Compound; Space group; Functional; Remark; Isotropic aggregate V_S [km s⁻¹]; θ_D^el [K]
Ga5AlN3As3; Pm; PET-MAD-S 1.6 (machine-learned potential); -; 3.230; 421.8
Ni2Pd2Pt2Si3; Amm2; SevenNet-l3i5 (machine-learned potential); doubtful: it relaxed to a cell whose proportions differ from the given one's by over 8%; 1.889; 265.1
Al2Ga4P3As3; P1; r²SCAN; -; 3.489; 414.0
MgCdHgTe3; Imm2; GGA-PBEsol; -; 1.499; 154.8
ordered Si0.125Ge0.875; P-43m; LDA; -; 3.299; 390.0
Sn2TiSiO8; Immm; rigid-ion Morse (force field); -; 4.586; 691.9
La2YSe3; Immm; PET-OMAD-S (machine-learned potential); -; 1.720; 195.6
GaAl2InO6; Cm; MACE-MPA-0 (machine-learned potential); -; 3.264; 491.0
Co3Ag; Pm-3m; EAM (force field); -; 2.404; 343.3
Bi8TeSe5; P2/m; GFN1-xTB (tight binding); -; 1.839; 201.6
Ge5C3; P-43m; PW91; -; 4.084; 540.8
Al3Co; Pm-3m; PET-OMat-S (machine-learned potential); -; 3.806; 530.3